{"compound": "HfSiO4", "space_group": "I41/amd", "system": "Ti on Hf's site next to a vacancy of O, charge +1, spin 1/2, about Cs symmetry, nucleus: O with 1 Si at 1.62 Å, 1 Ti at 2.02 Å and 1 Hf at 2.20 Å, 2.02 Å from the atom with the most spin", "method": "PBEsol on HSE06 geometries", "¹⁷O A_iso [MHz]": 6.58, "axial component of the ¹⁷O hyperfine tensor, (A∥ − A_iso)/2 [MHz]": -1.66, "atomic spin population (Voronoi partitioning) [electrons]": 0.014}
{"compound": "α-alumina", "system": "nearest-neighbor Ga_Al–Mg_Al pair, charge +2, spin 3/2, about C1 symmetry, nucleus: O with 3 Al at 1.90 to 2.00 Å, with the most spin", "method": "PBEsol on HSE06 geometries", "¹⁷O A_iso [MHz]": -9.72, "axial component of the ¹⁷O hyperfine tensor, (A∥ − A_iso)/2 [MHz]": -28.9, "CQ(¹⁷O) [MHz]": -7.82, "atomic spin population (Voronoi partitioning) [electrons]": 0.619}
{"compound": "HZO", "space_group": "Pc", "system": "nearest-neighbor Mg_Hf–V_O pair, polar orthorhombic phase, Hf and Zr in alternate (001) planes, charge +1, spin 1/2, on the O site with 2 Hf and 1 Zr at a mean 2.11 Å, about C1 symmetry, nucleus: O with 2 Zr at 2.03 to 2.29 Å and 1 Hf at 2.11 Å, 2.55 Å from the atom with the most spin", "method": "DD-PBE0 on HSE06 geometries", "remark": "this charge is never the stable one", "¹⁷O A_iso [MHz]": -15.1, "axial component of the ¹⁷O hyperfine tensor, (A∥ − A_iso)/2 [MHz]": -17.6, "CQ(¹⁷O) [MHz]": 2.03, "atomic spin population (Voronoi partitioning) [electrons]": 0.102}
{"compound": "c-indium oxide", "system": "nearest-neighbor Mg_In–Mg_In pair, charge -1, spin 1/2, on the In site with 6 O at a mean 2.18 Å and the In site with 6 O at a mean 2.19 Å, about C1 symmetry, nucleus: O with 2 Mg at 2.10 to 2.26 Å and 1 In at 2.27 Å, with the most spin", "method": "r²SCAN on HSE06 geometries", "remark": "this charge is never the stable one; in a test radical the isotropic part was over 25% off the all-electron value", "¹⁷O A_iso [MHz]": -89.8, "axial component of the ¹⁷O hyperfine tensor, (A∥ − A_iso)/2 [MHz]": -109}
{"compound": "monoclinic hafnium oxide", "space_group": "P2_1/c", "system": "nearest-neighbor Zr_Hf–O_i pair, charge +1, spin 1/2, about C1 symmetry, nucleus: O with 2 Hf at 2.06 to 2.13 Å, 1 Zr at 2.10 Å and 1 O at 2.20 Å, 2.2 Å from the atom with the most spin", "method": "HSE", "remark": "this charge is never the stable one", "¹⁷O A_iso [MHz]": -33.5, "axial component of the ¹⁷O hyperfine tensor, (A∥ − A_iso)/2 [MHz]": -32.9, "CQ(¹⁷O) [MHz]": -2.07, "quadrupolar asymmetry parameter ηQ": 0.52, "atomic spin population (Voronoi partitioning) [electrons]": 0.193, "local s-channel spin population (PAW-sphere projection) [electrons]": 0.005}
{"compound": "low quartz (silica)", "system": "nearest-neighbor S_O–O_i pair, charge +1, spin 1/2, about C1 symmetry, nucleus: O with 2 Si at 1.61 to 1.62 Å, 3.2 Å from the atom with the most spin", "method": "r²SCAN on HSE06 geometries", "remark": "in a test radical the isotropic part was over 25% off the all-electron value", "¹⁷O A_iso [MHz]": -8.81, "axial component of the ¹⁷O hyperfine tensor, (A∥ − A_iso)/2 [MHz]": -2.43}
{"compound": "rutile germanium dioxide", "system": "point defect Sc_Ge, charge 0, spin 1/2, about Cs symmetry, nucleus: O with 2 Ge at 1.82 to 1.84 Å and 1 Sc at 2.02 Å, 2.86 Å from the atom with the most spin, mean of 2 alike", "method": "DD-PBE0 on HSE06 geometries", "¹⁷O A_iso [MHz]": -3.06, "axial component of the ¹⁷O hyperfine tensor, (A∥ − A_iso)/2 [MHz]": -3.40, "atomic spin population (Voronoi partitioning) [electrons]": 0.017}
{"compound": "baddeleyite (zirconia)", "system": "nearest-neighbor Si_Zr–O_i pair, charge -1, spin 1/2, about C1 symmetry, nucleus: O with 1 O at 1.99 Å and 3 Zr at 2.16 to 2.17 Å, 1.99 Å from the atom with the most spin", "method": "DD-PBE0 on HSE06 geometries", "remark": "this charge is never the stable one", "¹⁷O A_iso [MHz]": -60.8, "axial component of the ¹⁷O hyperfine tensor, (A∥ − A_iso)/2 [MHz]": -76.0, "CQ(¹⁷O) [MHz]": -6.03, "atomic spin population (Voronoi partitioning) [electrons]": 0.462}